Simulation summary

r²SCAN+rVV10//rev-vdW-DF2 predicts that the cyclo[C(CHCH3)CCCHCH](a) → cyclo[C(CHCH2)CCCHCH](a) + H(a) step on a NiSi2(111) slab with Si termination (remark: the same calculation in rev-vdW-DF2 missed its lab check) has an activation barrier from the adsorbed reactant of 1.21 eV.
optB88-vdW//rev-vdW-DF2 predicts that SiF2I2 adspecies on the Si termination of tetragonal WSi2(112) (remark: the same calculation in rev-vdW-DF2 missed its lab check on binding energies) has a harmonic free energy of adsorption at 10 Pa (200 °C) of 0.65 eV, a harmonic free energy of adsorption at 10 Pa (300 °C) of 0.91 eV and a harmonic free energy of adsorption at 10 Pa (400 °C) of 1.17 eV.
HSE06 predicts that a regular Si-Si bond with added H near the interface of nitrided SiO2 on Si(001) (in the silicon, 1.2 Å away from interface 1) (remark: one site in one model; the defect moves or rebonds away from this site; this method missed its lab check) has an isotropic Si-29 hyperfine coupling of the atom with the most spin (charge state 0) of -127.5 MHz.
r²SCAN gives a Ga atom (neighbours O at 1.82, 1.86, 1.86 and 1.92 Å; nearest metal Ga at 3.06 Å; 2.2 Å from the defect) at an O vacancy (charge +2; the missing O was bonded to 3 Ga; nearest metals Ga at 2.0 Å, Ga at 2.1 Å, Ga at 2.2 Å, Ga at 2.9 Å and Ga at 3.5 Å) in amorphous oxide with a metal composition of In:Ga:Zn = 1:4:1 (remark: not checked against measurements; a learned potential made the glass; includes a lasting rearrangement of the glass; without the cell's charged background, about 0.2 eV higher per unit of positive charge; with the core hole its sign may differ) an initial-state Ga 1s binding-energy shift (relative to its element's mean in the defect-free film) of 0.52 eV and an initial-state Ga 1s binding-energy shift (relative to the same atom without the defect) of 0.85 eV.
r²SCAN predicts that Ca/Hf co-substituted wurtzite AlN with cation-site fractions of 8.33% Ca and 8.33% Hf (0 GPa, Al40Ca4Hf4N48 quasirandom supercell, single configuration) (remark: not checked against measurements) has a lattice constant a of 3.207 Å and a lattice constant c of 5.053 Å.
LDA gives Hf0.5Zr0.5O2 in the tetragonal P42/nmc structure with Sc replacing 6.25% of the cations, charge-balanced by vacancies on 1.56% of the O sites (ε_xx = ε_yy = -2% referred to the polar phase's (001) plane, this phase's own lowest-energy orientation, one SQS realization, Hf15Zr15Sc2O63) (remark: not checked against measurements) a shortest edge of the pseudocubic cell of 4.896 Å, a middle edge of the pseudocubic cell of 5.048 Å and a longest edge of the pseudocubic cell of 5.083 Å.
B2GP-PLYP-D3(BJ)//ωB97X-D3(BJ) predicts that the gas-phase dissociative ionization e⁻ + InMe2(nPr) → InMe2 + nPr⁺ (rearranged) + 2 e⁻ (remark: not checked against measurements) has a thermochemical threshold energy at 0 K of 9.68 eV.
r²SCAN+rVV10 predicts that ZrO2 in the tetragonal P42/nmc structure with Ba replacing 3.12% of the cations, charge-balanced by vacancies on 1.56% of the O sites (ε_xx = ε_yy = -3% referred to the polar phase's (111) plane, this phase's own lowest-energy orientation, one SQS realization, Zr31BaO63) (remark: this method missed its lab check; the tetragonal cell is distorted, and is tetragonal only on average) has an energy relative to the polar Pca21 film of -38.0 meV per formula unit.
r²SCAN on HSE06 geometries gives an Au_{Si}-F_{i} pair in Si-I (charge +1, spin 1/2, about Cs symmetry, nucleus: Au with 6 Si at 2.44 to 2.91 Å and 1 F at 2.57 Å, part of the defect, 2.46 Å from the atom with the most spin) a net spin on the atom (in its Voronoi cell) of 0.112 electrons.
r²SCAN+rVV10 gives a freestanding (101)-oriented ZrO2 thin film 8 cation layers thick, cut from the ferroelectric orthorhombic Pca2_1 phase (polar axis along c, 3 H2O adsorbed on each surface and 1 H⁺ transferred from the positive to the negative surface per 37 Å² cell) (remark: not checked against measurements; sensitive to the arrangement of H) a vacuum level at the polarization's positive face minus that at its negative face of -0.25 eV and a change in ionisation energy from the bare film (from the bulk band edge, mean of both faces) of -1.20 eV.
r²SCAN predicts that an unsupported (100) film with a thickness of 0.69 nm, made of TaAs in I4_1md, No. 109 (4 monolayers, 300 K, transport along [001]) (remark: not checked against measurements; very sensitive to the Fermi level) has a ballistic conductance per width (Fermi level shifted by -0.2 eV) of 2.40 G₀/nm, a ballistic conductance per width (Fermi level shifted by -0.1 eV) of 1.36 G₀/nm, a ballistic conductance per width (Fermi level shifted by +0.1 eV) of 1.50 G₀/nm and a ballistic conductance per width (Fermi level shifted by +0.2 eV) of 2.45 G₀/nm.
LAK on r²SCAN geometries gives an O atom (neighbours Ga at 1.79 Å (which has 4 O), Ga at 1.79 Å (4 O); 2.96 Å from the defect) at an O vacancy holding one H (charge +1; as H on metal; the missing O was bonded to 1 Ga and 2 Zn; nearest metals Zn at 1.9 Å, Zn at 2.1 Å, Ga at 2.1 Å, Zn at 2.8 Å and In at 3.3 Å) in non-crystalline InGaZnO4 (remark: such values missed their lab check; a learned potential made the glass; includes a lasting rearrangement of the glass; the sign means little, as η is near 1) a quadrupole coupling C_Q of ¹⁷O of -4.04 MHz and a field-gradient asymmetry η of 0.96.
RPBE gives an O vacancy near the o-Hf0.5Zr0.5O2(100)/a-SiO2 interface (1.8 Å into the amorphous SiO2 from interface 1, total charge 0, reaction: Si-Si + H2 → Si-H + H-Si) (remark: one path at one site in one model; not checked against measurements) an energy of the initial state relative to the neutral site alone and H2 in the gas of 0.51 eV and an energy of the transition state relative to the neutral site alone and H2 in the gas of 2.96 eV.
HSE06-D3(BJ)//r²SCAN+rVV10 predicts that the reaction [C2H3O2]* + Mo(cht)(CO)3 → [C2H3O2]Mo(cht)(CO)2* + CO (Mo(cht)(CO)3 = tricarbonyl(cycloheptatriene)molybdenum) at a full inhibitor layer of acetic acid (bound by AcOH + NH2* → C2H3O2* + NH3; 4.3 per nm²), less one molecule per cell, on a-Si3N4 surface bearing 4.3 NH2 groups and 4.3 NH groups per nm² (1.16 nm² surface unit cell) (remark: not checked against measurements; its edge-sharing tetrahedra may be unusually reactive; one patch of a glass that a learned potential made; the separated products may be too high; the slab has a lower form) has a reaction energy (from the separated reactants to the separated products) of 1.00 eV.
r²SCAN gives monoclinic (P21/c) Hf0.5Zr0.5O2 with La on 6.25% and Sc on 6.25% of cation sites and compensating vacancies on 3.12% of O sites (0 GPa, Hf14Zr14La2Sc2O62 quasirandom supercell, single configuration) (remark: not checked against measurements; the polar phase is strongly distorted) an energy relative to the polar Pca21 phase of -30.2 meV per formula unit.
optB88-vdW//rev-vdW-DF2 gives atomic H adsorbed on Ir(111) precovered with 2.5 (MeCp) per nm² (1.61 nm² surface supercell) (remark: the same calculation in rev-vdW-DF2 missed its lab check on clean surfaces; the clean surface's cell may differ in width) a change in adsorption energy from the clean surface (positive if weaker) of 0.08 eV.
r²SCAN+rVV10 gives MoF6(ads) on clean Mo(110) (coverage 0.89 per nm², reacted: split into MoF4 (on Mo) and 2 × F (on Mo), 2 Mo-F bonds opened) (remark: this method missed its lab check; other products may be lower) a reactive adsorption energy from the gas (negative if exothermic) of -5.95 eV.
transition-state theory on r²SCAN+rVV10 gives the reaction HfCl4 → HfCl3* + Cl* at a full inhibitor layer of diethyl disulfide (bound by Et2S2 → 2 C2H5S*; 2.5 per nm²), less one molecule per cell, on Ru (0001), bare (cell footprint 1.57 nm², gas pressure set to 10 Pa) (remark: not checked against measurements; from a constrained structure, not a true saddle; the inhibitors move aside, over an unknown barrier; with estimated vibrations) a Arrhenius activation energy of the reaction from the adsorbed state (250 °C) of 0.32 eV, a log10 of the prefactor of the reaction from the adsorbed state in s⁻¹ (250 °C) of 13.1, a log10 of the rate constant of the reaction from the adsorbed state in s⁻¹ (250 °C) of 10.0, a log10 of the reverse rate constant in s⁻¹ (250 °C) of 11.1 and a log10 of the forward rate per site in s⁻¹, ignoring the reverse reaction (250 °C) of 4.1.
rev-vdW-DF2 predicts that the reaction SiCl2CH3* → CH3* + SiCl2* on Ni/Si-terminated NiSi(111) (remark: this method missed its lab check) has an activation barrier from the adsorbed reactant of 0.95 eV.
B2GP-PLYP-D3(BJ)//ωB97X-D3(BJ) gives the gas-phase dissociative electron attachment e⁻ + SnMe3(NCO) → SnMe3 + NCO⁻ (remark: not checked against measurements) a thermochemical threshold energy at 0 K of 0.73 eV.
r²SCAN with HSE06 band edges predicts that Ni on Al's site in YAG (Y3Al5O12) in Ia-3d (on the 16a site with 6 O neighbours at a mean 1.92 Å, with the pure elements as reservoirs) (remark: not checked against measurements) has a formation energy with Fermi level in mid gap of 5.76 eV and a most stable charge with Fermi level in mid gap of -1 e.
PBEsol on HSE06 geometries predicts that a V_{P} center in cubic InP in F-43m, No. 216 (charge +2, spin 1/2, about C3v symmetry, nucleus: P with 4 In at 2.51 to 2.59 Å, 2.51 Å from the atom with the most spin, mean of 6 alike) (remark: this charge is never the stable one) has a net spin on the atom (in its Voronoi cell) of 0.016 electrons.
transition-state theory on rev-vdW-DF2//r²SCAN+rVV10 gives trimethylaluminium adsorbed on amorphous SiO2 with 4.1 OH/nm² (cell footprint 1.45 nm², gas pressure set to 10 Pa) (remark: not checked against measurements; one patch of a glass that a learned potential made; the slab has a lower form) a log10 of the equilibrium fractional coverage by the intact molecule, ignoring reactions (250 °C) of -5.5.
r²SCAN predicts that the recoil ejection of Si from the surface of Si0.5Ge0.5(100)-p(2×2) (clean, buckled dimers) (kick 50° from the outward normal at a random open azimuth to the Si atom, which has 3 Si-Ge bonds to the surface and lies 0.88 Å below the highest atom, 1.22 nm² cell at 0 K) (remark: not checked against measurements) has a frozen-atom removal energy (to take neutral Si far away with every atom frozen) of 5.94 eV.